DFT results

Ag2PdSn (P4/mmm) was studied in rSCAN, where its calculated electronic band gap equals 0.00 eV. Al₃GaN₃As (Cm) (at p = 6 GPa) was studied in DFT (LDA), where its calculated electronic band gap equals 0.00 eV. Within PBEsol+D3(BJ), cubic AlSb (-3% uniaxial strain parallel to [111]) is found to have a calculated electronic band gap of 0.75 eV. Measurements on unstrained AlSb (zincblende, F-43m) find a band gap of 1.63 eV. LaZn₂AlGe (lanthanum zinc aluminum germanide) (Imm2) was studied in DFT-HSE06, where its calculated electronic band gap equals 0.00 eV. Within r²SCAN-L, NbWO₄ (niobium tungsten oxide) (P4̄2₁m) is found to have a calculated electronic band gap of 0.00 eV. FeNaO₆Br (P312) (at the lattice parameters of NaFeO₆I) was studied in DFT-HSE06, where its calculated electronic band gap equals 2.62 eV. Within DFT-r2SCAN, Mg₅SSeTe₃ (R3m) is found to have a calculated electronic band gap of 2.30 eV. Mg₃Zn₄O₇ (magnesium zinc oxide) (R3m) was studied in r²SCANh+SOC, where its calculated electronic band gap equals 2.64 eV.